formula & system & method & remark & result \\
\hline
oxygen vacancy with incorporated nitrogen near the interface between amorphous SiO$_{2}$ and the amorphous InGaZnO$_{4}$ beneath it & 1.6 Å into the amorphous SiO2 from interface 1 & HISS & one site in one model; the same calculation in HSE06 missed its lab check & +1/0 trap level above the valence band edge of amorphous InGaZnO$_{4}$ 1.35 eV; 0/-1 trap level above the valence band edge of amorphous InGaZnO$_{4}$ 2.47 eV \\
oxygen vacancy with incorporated nitrogen near the interface between amorphous Al$_{2}$O$_{3}$ and the amorphous InGaZnO$_{4}$ beneath it & 2.4 Å into the amorphous InGaZnO4 from interface 1 & TASK & one site in one model; the glass itself may hold the carrier; a nearby site is lower; a lower state of another sort isn't counted; includes a wider rearrangement of the stack; the same calculation in HSE06 missed its lab check & +2/+1 trap level above the valence band edge of amorphous InGaZnO$_{4}$ 0.69 eV \\